triclinic VNIBr$_3$ (space group P$\bar{1}$); LDA; calculated band gap 0.87 eV
monoclinic Cu$_2$SbPS$_8$ (space group C2); HSE06+D3(BJ); calculated lowest direct band-gap energy E$_{dir}$ 1.776 eV
tetragonal AlGe$_2$Sb (space group I$\bar{4}$2d), +0.8% (001) biaxial strain; LAK; mean atomic volume 28.1 Å^3/atom
cubic Zr-Cu-Ga compound ZrCuGa (space group F$\bar{4}$3m); PBEsol; heat of formation -0.41 eV atom⁻¹
tetragonal Rb$_2$CaBr$_2$I$_2$ (space group I4/mmm); PBEsol; C$_{44}$ 3.21 GPa; highest zone-center phonon frequency of the computed cell 228.1 cm^-1; ν$_{VRH}$ 0.308; longitudinal sound speed in the polycrystalline material 2.562 km/s; polycrystalline shear wave velocity 1.349 km/s; Debye characteristic temperature from elastic data 130.5 K
rhombohedral SrBi$_2$HfO$_6$ (strontium bismuth hafnium oxide) (space group R3), P = 3 GPa; HSE06; lowest zone-center optical phonon frequency (negative if imaginary) 76.28 cm^-1
monoclinic Mg$_2$Zn$_2$SnPbO$_8$ (space group C2/m); LDA (remark: doubtful: it includes the strain energy of another functional's geometry); heat of formation -2.06 eV atom⁻¹
orthorhombic SnGe$_3$ (tin germanide) (space group Pmn2$_1$); r²SCAN; lattice parameter a 4.152 Å; b-axis lattice constant 6.875 Å; c-axis length 7.208 Å; density ρ 5.433 g/cc; average nearest-neighbor distance ⟨d$_{NN}$⟩ 2.499 Å; mean interatomic distance between germanium and its 4 nearest neighbouring atoms 2.532 Å
hexagonal TiNbC$_2$ (titanium niobium carbide) (space group P$\bar{6}$m2); r²SCAN; density ρ 5.417 g/cc; average nearest-neighbor distance ⟨d$_{NN}$⟩ 2.111 Å; lattice parameter a 3.657 Å; c-axis length 4.363 Å; average of the 5 shortest interatomic distances from the Ti site 2.139 Å
monoclinic CaInO$_2$Br (space group C2/m); r²SCAN; reciprocal of the direction-averaged inverse hole effective mass 2.482 m_e
InBiTa2O8 (space group P-1), +1.6% biaxial strain in the (001) plane; HSE06; calculated band gap 4.40 eV
orthorhombic Ca$_5$SSe$_4$ (space group Immm); PBEsol (remark: without LO-TO splitting); highest-frequency Γ mode without LO–TO splitting 265 cm^-1